Simulation summary

ordered Si₁.₅Ge₀.₅C [#156] was studied in MACE-MPA-0 (machine-learned potential), where its frequency of the lowest Γ-point optical mode (negative values denote imaginary frequencies) equals 98.33 1/cm.